DFT results

LAK on r2SCAN geometries run on amorphous indium zinc oxide with an atomic In:Zn ratio of 5:1, In atom (bonded to 5 O; 3.18 Å from the defect) at an O vacancy holding one H (charge -1; as H on metal; the missing O was bonded to 3 In; nearest metals In at 1.7 Å, In at 1.9 Å, In at 2.3 Å, Zn at 3.0 Å and In at 3.8 Å) (remark: such values missed their lab check, which had only other elements; a learned potential made the glass; it may ionize in a larger cell; metals trap two of the electrons, and in HSE06 such forms are almost never as stable as charge +1) finished: quadrupole coupling C_Q of ¹¹⁵In = 235 MHz
HSE06 on r2SCAN geometries run on amorphous indium zinc oxide with an atomic In:Zn ratio of 1:3, In atom (bonded to 6 O; 2.75 Å from the defect) at interstitial H (charge +1; as a hydroxyl; nearest metals Zn at 2.2 Å, Zn at 2.5 Å, In at 2.7 Å, In at 2.8 Å and Zn at 2.8 Å) (remark: such values missed their lab check, which had only other elements; a learned potential made the glass) finished: quadrupole coupling C_Q of ¹¹⁵In = 120 MHz
LAK on r2SCAN geometries run on non-crystalline In–Ga–Zn oxide with [In]:[Ga]:[Zn] = 3:2:1, In atom (bonded to 5 O; 3.53 Å from the defect) at an O vacancy (charge +2; the missing O was bonded to 4 In; nearest metals In at 2.4 Å, In at 2.4 Å, In at 2.6 Å, In at 2.7 Å and Ga at 3.3 Å) (remark: such values missed their lab check, which had only other elements; a learned potential made the glass; includes a lasting rearrangement of the glass) finished: quadrupole coupling C_Q of ¹¹⁵In = -152 MHz
LAK on r2SCAN geometries run on amorphous indium gallium oxide with an atomic In:Ga ratio of 2:1, In atom (bonded to 6 O; 3.80 Å from the defect) at an O vacancy holding one H (charge +1; as H on metal; the missing O was bonded to 2 In and 2 Ga; nearest metals In at 1.9 Å, Ga at 2.0 Å, In at 2.1 Å, Ga at 2.9 Å and Ga at 3.6 Å) (remark: such values missed their lab check, which had only other elements; a learned potential made the glass; includes a lasting rearrangement of the glass) finished: quadrupole coupling C_Q of ¹¹⁵In = 213 MHz
DFT-r2SCAN run on InGaZnO4 quenched into the amorphous state at 270 K ps⁻¹, In atom (bonded to 6 O; 3.20 Å from the defect) at an O vacancy with one H 4.0 Å away (charge +1; as H on metal; the missing O was bonded to 1 In and 2 Zn; the metals nearest to the vacant site are Zn at 1.8 Å, In at 2.2 Å, Zn at 2.3 Å, In at 2.8 Å and Ga at 3.1 Å) (remark: such values missed their lab check, which had only other elements; a learned potential made the glass; includes a lasting rearrangement of the glass) finished: quadrupole coupling C_Q of ¹¹⁵In = -111 MHz, field-gradient asymmetry η = 0.79
LAK on r2SCAN geometries run on non-crystalline In–Ga–Zn oxide with [In]:[Ga]:[Zn] = 5:1:6, In atom (bonded to 6 O; 2.65 Å from the defect) at interstitial H (charge +1; as a hydroxyl; nearest metals In at 2.6 Å, Zn at 2.7 Å, In at 2.8 Å, In at 2.8 Å and Ga at 2.9 Å) (remark: such values missed their lab check, which had only other elements; a learned potential made the glass) finished: quadrupole coupling C_Q of ¹¹⁵In = -319 MHz
DFT-r2SCAN run on amorphous indium gallium oxide with an atomic In:Ga ratio of 3:1, In atom (bonded to 6 O; to 7 O without the defect; 2.44 Å from the defect) at an O vacancy holding one H (charge +1; as H on metal; the missing O was bonded to 4 In; nearest metals In at 2.0 Å, In at 2.2 Å, In at 2.4 Å, In at 2.6 Å and In at 3.3 Å) (remark: such values missed their lab check, which had only other elements; a learned potential made the glass) finished: quadrupole coupling C_Q of ¹¹⁵In = -204 MHz, field-gradient asymmetry η = 0.83
LAK on r2SCAN geometries run on non-crystalline In–Ga–Zn oxide with [In]:[Ga]:[Zn] = 3:1:1, In atom (bonded to 5 O; 3.53 Å from the defect) at an O vacancy (charge +2; the missing O was bonded to 3 In and 1 Zn; nearest metals In at 2.5 Å, In at 2.6 Å, Zn at 2.7 Å, In at 2.9 Å and In at 3.4 Å) (remark: such values missed their lab check, which had only other elements; a learned potential made the glass) finished: quadrupole coupling C_Q of ¹¹⁵In = 113 MHz
r2SCAN with semicore states run on amorphous In-Ga-Zn oxide (In:Ga:Zn = 2:1:3), In atom (bonded to 5 O at 2.10 to 2.19 Å), defect-free, quenched sample 7 (remark: such values missed their lab check, which had only other elements; a learned potential made the glass) finished: quadrupole coupling C_Q of ¹¹⁵In = 275 MHz
HSE06 on r2SCAN geometries run on non-crystalline In–Ga–Zn oxide with [In]:[Ga]:[Zn] = 1:1:2, In atom (bonded to 5 O; 2.80 Å from the defect) at an O vacancy holding one H (charge +1; as H on metal; the missing O was bonded to 1 In and 2 Zn; nearest metals Zn at 1.9 Å, Zn at 1.9 Å, In at 2.8 Å, Ga at 3.2 Å and Ga at 3.4 Å) (remark: such values missed their lab check, which had only other elements; a learned potential made the glass) finished: quadrupole coupling C_Q of ¹¹⁵In = -451 MHz
LAK on r2SCAN geometries run on amorphous indium zinc oxide with an atomic In:Zn ratio of 1:5, In atom (bonded to 6 O; 2.68 Å from the defect) at an O vacancy holding two H (charge +2; as one H on metal and a hydroxyl; the missing O was bonded to 2 In and 2 Zn; nearest metals Zn at 1.8 Å, In at 2.4 Å, In at 2.4 Å, Zn at 2.8 Å and Zn at 3.6 Å) (remark: such values missed their lab check, which had only other elements; a learned potential made the glass; the sign means little, as η is near 1) finished: quadrupole coupling C_Q of ¹¹⁵In = -184 MHz
LAK on r2SCAN geometries run on amorphous indium gallium oxide with an atomic In:Ga ratio of 1:2, In atom (bonded to 6 O; 3.63 Å from the defect) at interstitial H (charge -1; as H on metal; nearest metals In at 1.9 Å, In at 2.0 Å, Ga at 3.2 Å, Ga at 3.2 Å and In at 3.5 Å) (remark: such values missed their lab check, which had only other elements; a learned potential made the glass; usually not the lowest form at this charge; includes a lasting rearrangement of the glass) finished: quadrupole coupling C_Q of ¹¹⁵In = -165 MHz